formula & case & functional & remark & result \\
\hline
amorphous SiO2 with a surface OH density of 4.1 nm⁻² & band of the Si-C stretch of CH3 bonded to Si (mixed with the motion of the slab's own bonds; one mode per cell) at the reacting site after the step O-H* + SiMe3Cl → O-SiMe3* + HCl, 1.5 nm² cell & rev-vdW-DF2 & not checked against measurements; one small patch, and a learned potential made the glass; the product may have lower forms; less sure, as it couples to atoms that were held & infrared intensity I_⊥ (per cell, field perpendicular to the surface plane) 6.0 km/mol \\
a-InGaZnO4 & H atom (neighbours Zn at 1.97 Å (which has 4 O); nearest O at 2.06 and 2.45 Å) with the most spin in its sphere at interstitial H (charge 0; as H on metal; nearest metals Zn at 2.0 Å, Ga at 2.5 Å, Zn at 2.6 Å, Ga at 2.8 Å and Ga at 3.2 Å) & r2SCAN & a learned potential made the glass; the structure isn't a minimum in HSE06; this form is never the stable one in HSE06 & local s spin magnetization inside the PAW sphere 0.292 electrons \\